First-principles data

compound  symmetry  system  functional  remark  result
Ga1 Hf2 N1  P63/mmc, no. 194  -  GGA-PBEsol  -  bulk elastic modulus 172 GPa
SrGaIrO6  P312  -  r²SCAN  the magnetic order is undecided  maximum on-site magnetic moment 0.68 Bohr magnetons; net magnetization 0.00 T
Li3 S4 Sb1  Pmn21, no. 31  -  r2SCAN+rVV10  -  formation enthalpy -0.99 eV/atom
L21 ScCu2Al  -  -  r²SCAN  -  shear modulus G 57 GPa; Young's modulus E 148 GPa
Be2 Ga1 Ru2  I4/mmm, no. 139  -  r²SCAN  -  formation enthalpy -0.22 eV/atom
N4 Y1 Zr5  C2/m, no. 12  -  r2SCANh  -  V/N 15.1 Å3/atom
As3 Pd4 Se5  R3, no. 146  -  r²SCAN  -  computed band gap 0.00 eV
O4 Si1 Zr1  I41/amd, no. 141  zirconium monovacancy (V_Zr)  the study of a defect (r2SCAN, against HSE06's band edges, with one trapped carrier's self-interaction removed)  -  E_form (mid-gap Fermi level, growth conditions favoring the defect) 4.78 eV
Al1 Ge1 P1  P3m1, no. 156  (11-21)-oriented surface  r2SCAN+rVV10  may be polar  E_surf 1.28 J m⁻²
Lu1 Ni1 Ru1  Imma, no. 74  (1 2 1)-oriented surface, no spin  r²SCAN  -  E_surf 2.05 J m⁻²
Sc3GeN2  P63/mmc  interstitial Be  r²SCAN  -  single-atom beryllium binding energy in the host -0.87 eV; ΔV on adding one Be atom 5.2 Å3; change in the cell's net magnetic moment due to a single beryllium interstitial 0.00 Bohr magnetons
weberite Cd2Sb2O7  -  -  r²SCAN  -  magnetic moment per atom 0.00 μ_B/atom
Ni1 O6 Pb1 Sr3  R-3c, no. 167  -  r²SCAN  the magnetic order is undecided  maximum on-site magnetic moment 1.65 Bohr magnetons; net magnetization 0.14 T; energy change from FM to the most stable non-FM ordering 0.0 meV per magnetic atom
CdIn2Se4  P-42m  -  r2SCAN+rVV10  -  magnetic moment per atom 0.00 μ_B/atom
As2 Hf3  Pnma, no. 62  helium interstitial (He_i)  r²SCAN  -  change in the cell's net magnetic moment due to a single helium interstitial 0.00 Bohr magnetons
Li1 Ni1 O4 Sb1  P4122, no. 91  neutral oxygen monovacancy (V_O), O-rich  r2SCAN+U  -  ΔEf 3.69 eV